Formula; Symmetry; Case; Theory; Remark; Result; experiment
ZrNi2; Fd-3m; Ag substituting for Ni, 1 in 16; RPBE; -; density of states within about 0.4 eV of the Fermi energy 1.032 states/eV per atom; -
ordered Hf0.5Zr0.5C; R-3m; substitutional Ge impurity at the C site (Ge_C), on 1 of 32 sublattice sites; DFT (PBE); doubtful: the k-mesh, or the interpolation on it, may be too coarse; density of states within about 0.4 eV of the Fermi energy 0.116 states/eV per atom; -
SnGe; F-43m; Al substituting for Sn, 1 in 16; r2SCAN meta-GGA; doubtful; density of states within about 0.4 eV of the Fermi energy 0.118 states/eV per atom; -
MgIn2Sb; Cm; -; LAK; -; density of states within about 0.4 eV of the Fermi energy 0.277 states/eV per atom; -
NiPt3Si4; I4mm; -; DFT (PBE); -; density of states within about 0.4 eV of the Fermi energy 0.223 states/eV per atom; -
auricupride (AuCu3); -; -; r2SCAN meta-GGA; -; density of states within about 0.4 eV of the Fermi energy 0.280 states/eV per atom; -
PbSi5Ge6; P3m1; As substituting for Ge (site 2 of 6), 1 in 18; AM05; doubtful; density of states within about 0.4 eV of the Fermi energy 0.212 states/eV per atom; -
B2 MnNi; Pm-3m; neutral vacancy on the Mn sublattice (V_Mn), 32-atom supercell; DFT (PBE); -; "density of states within about 0.4 eV of the Fermi energy 0.654 states/eV per atom; spin polarization near EF -36.18 %; net spin magnetization integrated over the cell 66.72 μ_B; maximum atom-resolved spin moment 3.547 μ_B"; -
MnSe2; Pa-3; -; DFT (PBEsol); not the ground state; "density of states within about 0.4 eV of the Fermi energy 0.736 states/eV per atom; spin polarization near EF -86.90 %; maximum atom-resolved spin moment 1.112 μ_B"; MnSe2 (pyrite, Pa-3): ordered moment = 5 μB (for Mn)
C2HfNb; P4/mmm; -; DFT (PBEsol); -; density of states within about 0.4 eV of the Fermi energy 0.278 states/eV per atom; -
C6Li; Cmmm; -; r2SCAN meta-GGA; -; density of states within about 0.4 eV of the Fermi energy 0.158 states/eV per atom; -
AlIr4Mn3; Im-3m; substitutional Si impurity at the Mn site (Si_Mn), on 1 of 12 sublattice sites; r2SCAN meta-GGA; -; "density of states within about 0.4 eV of the Fermi energy 0.453 states/eV per atom; spin polarization near EF 95.23 %; net spin magnetization integrated over the cell 45 μ_B; maximum atom-resolved spin moment 3.729 μ_B"; -
Bi2InSbTe6; Cm; -; vdW-DF-cx; -; density of states within about 0.4 eV of the Fermi energy 0.178 states/eV per atom; -
D022 vanadium trialuminide; -; substitutional Ta impurity at the vanadium site (Ta_V), x_Ta = 20%; r2SCAN meta-GGA; -; density of states within about 0.4 eV of the Fermi energy 0.192 states/eV per atom; -
N3NbTiZr; Imm2; neutral vacancy on the Ti sublattice (V_Ti), 30-atom supercell; DFT (PBEsol); -; density of states within about 0.4 eV of the Fermi energy 0.383 states/eV per atom; -
Mg2SnCdSe4; P4/mmm; -; DFT (PBE); -; density of states within about 0.4 eV of the Fermi energy 0.108 states/eV per atom; -